Calculated properties

| Formula | Symmetry | Method | Theoretical bandgap energy [eV] |
|---|---|---|---|
| ordered Hf₀.₅Ti₀.₅Mo | P2/m | DFT (PBE) | 0.00 |